DFT (PBEsol) run on RhPd3Te6 [R3], Fe substituting for Pd (site 2 of 3), 1 in 12 (remark: doubtful) finished: DOS within ~0.4 eV of E_F = 0.527 states/eV per atom
r2SCAN meta-GGA run on Ba2PtPd3Ga4 [C222, #21] finished: DOS within ~0.4 eV of E_F = 0.502 states/eV per atom
r2SCAN meta-GGA run on MnPtCu2 [P4/mmm, #123] finished: DOS within ~0.4 eV of E_F = 0.258 states/eV per atom, electron spin polarization in an energy window around E_F = -13.25 %, largest on-site spin moment = 4.171 μ_B
HSE06 hybrid DFT run on TaFeGe [P63mc, #186] finished: DOS within ~0.4 eV of E_F = 0.298 states/eV per atom, electron spin polarization in an energy window around E_F = -24.14 %, largest on-site spin moment = 2.470 μ_B
r2SCAN+SOC run on HfMoN [P4/nmm, #129] finished: DOS within ~0.4 eV of E_F = 0.383 states/eV per atom
r2SCAN+rVV10 run on ScHfPd4Si2 [Amm2, #38], substitutional indium impurity at the silicon site (InSi) (next to 6 Pd and 3 Sc), sublattice concentration 1/8 finished: DOS within ~0.4 eV of E_F = 0.430 states/eV per atom
DFT (PBEsol) run on Mg6IrBi2 [P31m, #157] finished: DOS within ~0.4 eV of E_F = 0.334 states/eV per atom
HSE06 hybrid DFT run on PdAl [P213], As substituting for Pd, 1 in 16 finished: DOS within ~0.4 eV of E_F = 0.182 states/eV per atom
DFT (PBEsol) run on Al [I4/mmm, #139], substitutional beryllium dopant (BeAl), sublattice concentration 1/36 finished: DOS within ~0.4 eV of E_F = 0.372 states/eV per atom
HSE06 hybrid DFT run on Au8Ag3Ga2 [Cmmm, #65], neutral silver vacancy (VAg) (10-fold site), 26 atoms per supercell finished: DOS within ~0.4 eV of E_F = 0.258 states/eV per atom
r2SCAN meta-GGA run on Sr2N2I [C2/c, #15] finished: DOS within ~0.4 eV of E_F = 0.403 states/eV per atom
DFT (PBEsol) run on La2BiO2 [I4/mmm, #139], substitutional niobium impurity at the lanthanum site (NbLa), sublattice concentration 1/10 finished: DOS within ~0.4 eV of E_F = 0.298 states/eV per atom